Task: estimate the PBEsol+D3(BJ) result for tetragonal Zn3S2Se (I-4m2).
Answer: hole effective mass (harmonic mean over directions) 0.320 mₑ